With GGA-PBEsol, we obtain for Pb7S3Se4 in R3m (remark: without LO-TO splitting) a highest phonon wavenumber at q = 0 (without LO–TO splitting) of 223 cm-1.
With DFT-LDA, we obtain for ordered Mg0.25Zn0.75Se in P-43m, cubic (remark: without LO-TO splitting) a highest phonon wavenumber at q = 0 (without LO–TO splitting) of 311 cm-1.
With GGA-PBEsol, we obtain for TiRuNiAl in F-43m (remark: without LO-TO splitting) a highest phonon wavenumber at q = 0 (without LO–TO splitting) of 327 cm-1.
With GGA-PBEsol, we obtain for NaIrS2 in R-3m, rhombohedral (remark: without LO-TO splitting) a highest phonon wavenumber at q = 0 (without LO–TO splitting) of 343 cm-1.
With MACE-MPA-0 (machine-learned potential), we obtain for NbFe2In in Fm-3m, cubic (biaxial ε∥ = +1%, (110) plane) (remark: without LO-TO splitting) a highest phonon wavenumber at q = 0 (without LO–TO splitting) of 202 cm-1.
Calculations on WSi3C4 in Amm2, orthorhombic (biaxial ε∥ = -1.5%, (001) plane) with MACE-MPA-0 (machine-learned potential) (remark: without LO-TO splitting) yield a highest phonon wavenumber at q = 0 (without LO–TO splitting) of 726 cm-1.
With SevenNet-l3i5 (machine-learned potential), we obtain for BeAg2TiSe4 in I-42m, tetragonal (remark: without LO-TO splitting) a highest phonon wavenumber at q = 0 (without LO–TO splitting) of 439 cm-1.
Calculations on Ta8Al in I4/mmm, tetragonal with EAM (force field) (remark: without LO-TO splitting) yield a highest phonon wavenumber at q = 0 (without LO–TO splitting) of 244 cm-1.
Calculations on TiMo2TaSi4 in Pmm2, orthorhombic (uniaxial [010] strain of -1.5%) with PET-OMAD-S (machine-learned potential) (remark: without LO-TO splitting) yield a highest phonon wavenumber at q = 0 (without LO–TO splitting) of 441 cm-1.
Calculations on C3BrN in P21/m, monoclinic (pressure: 1 GPa) with rVV10 (remark: without LO-TO splitting) yield a highest phonon wavenumber at q = 0 (without LO–TO splitting) of 2232 cm-1.
With r²SCAN, we obtain for InGa4N2As3 in R3m, rhombohedral (remark: without LO-TO splitting) a highest phonon wavenumber at q = 0 (without LO–TO splitting) of 618 cm-1.
With PET-OMat-S (machine-learned potential), we obtain for RuO2 in P42/mnm, tetragonal (remark: without LO-TO splitting) a highest phonon wavenumber at q = 0 (without LO–TO splitting) of 670 cm-1. Measurements on it find a highest zone-centre phonon of 716 cm⁻¹ (rutile, single crystal, B2g, highest of Raman-active modes only, Raman scattering).
Calculations on EuIrCuZn in R3m, rhombohedral with r²SCAN (remark: without LO-TO splitting) yield a highest phonon wavenumber at q = 0 (without LO–TO splitting) of 240 cm-1.
With r²SCAN, we obtain for HfMo2O in Cmmm, orthorhombic (remark: without LO-TO splitting) a highest phonon wavenumber at q = 0 (without LO–TO splitting) of 439 cm-1.
With PET-OMat-S (machine-learned potential), we obtain for Ca3Al in Pm-3m (remark: without LO-TO splitting) a highest phonon wavenumber at q = 0 (without LO–TO splitting) of 218 cm-1.
With r²SCAN, we obtain for PdPbBr6 in R-3m, rhombohedral (remark: without LO-TO splitting) a highest phonon wavenumber at q = 0 (without LO–TO splitting) of 237 cm-1.
Calculations on hcp Ag in P63/mmc (+1% biaxial strain in the (11-20) plane) with HSEsol (remark: without LO-TO splitting) yield a highest phonon wavenumber at q = 0 (without LO–TO splitting) of 170 cm-1.
With PET-OMat-S (machine-learned potential), we obtain for Hf3TiCN3 in P3m1, trigonal (remark: without LO-TO splitting) a highest phonon wavenumber at q = 0 (without LO–TO splitting) of 693 cm-1.
With DFT-LDA, we obtain for CsCl-type NiAl (shear strain of +3% between the [110] and [001] directions) (remark: without LO-TO splitting) a highest phonon wavenumber at q = 0 (without LO–TO splitting) of 334 cm-1.
Calculations on ordered Cd0.4Zn0.6O in Cm, monoclinic (uniaxial [100] strain of -1.2%) with GGA-PBEsol (remark: without LO-TO splitting) yield a highest phonon wavenumber at q = 0 (without LO–TO splitting) of 538 cm-1.
Calculations on ordered Cd0.4Zn0.6Se0.4Te0.6 in R3m, rhombohedral with Stillinger-Weber (force field) (remark: without LO-TO splitting) yield a highest phonon wavenumber at q = 0 (without LO–TO splitting) of 300 cm-1.
Calculations on SrCa2NSb in P4/mmm, tetragonal with GAM (remark: without LO-TO splitting) yield a highest phonon wavenumber at q = 0 (without LO–TO splitting) of 290 cm-1.
Calculations on BaRh2In in R-3m, rhombohedral with HSE (remark: without LO-TO splitting) yield a highest phonon wavenumber at q = 0 (without LO–TO splitting) of 206 cm-1.
With GGA-PBEsol, we obtain for PtPdCu2 in Fm-3m, cubic (remark: without LO-TO splitting) a highest phonon wavenumber at q = 0 (without LO–TO splitting) of 222 cm-1.